DFT results

Compound & Space group & Case & Theory & Remark & Result \\
\hline
monoclinic In2S3 & No. 8 & neutral In vacancy, 35-site supercell & DD-PBE0 & - & computed electronic gap between occupied and empty levels 1.353 eV; total spin moment ms of the cell 1 Bohr magnetons; max. atomic spin moment ms 0.325 Bohr magnetons \\
stannite Cu2CdSnSe4 & - & substitutional P on the Cu site, 25% P doping & GGA-PBEsol & - & computed electronic gap between occupied and empty levels 0.080 eV \\
triclinic Sn7Ge9 & No. 1 & neutral Sn vacancy (site 6 of 7), 32-site supercell & optB86b-vdW & - & computed electronic gap between occupied and empty levels 0.000 eV \\
trigonal In2AlPSb2 & No. 156 & neutral Sb vacancy (site 1 of 4), 48-site supercell & HISS & doubtful: the moment doesn't fit the electron count, so bands are partly filled on this k-mesh & computed electronic gap between occupied and empty levels 0.000 eV; total spin moment ms of the cell 0.501 Bohr magnetons; max. atomic spin moment ms 0.047 Bohr magnetons \\